{"compound": "gaseous VI3", "system": "name: vanadium triiodide", "method": "binary-encounter-Bethe (BEB) theory on G0W0 levels//ωB97X-D3(BJ)", "remark": "not checked against measurements", "electron-impact total ionization cross section (TICS) at 10 eV [Å²]": 0.139, "electron-impact total ionization cross section (TICS) at 12 eV [Å²]": 2.14, "electron-impact total ionization cross section (TICS) at 15 eV [Å²]": 6.12, "electron-impact total ionization cross section (TICS) at 20 eV [Å²]": 11.0, "electron-impact total ionization cross section (TICS) at 30 eV [Å²]": 16.6, "electron-impact total ionization cross section (TICS) at 50 eV [Å²]": 19.6}